{"formula": "SnPbGe2Se3S", "sg": "Cm", "xc": "HSE06@PBE", "computed band gap [eV]": 1.25}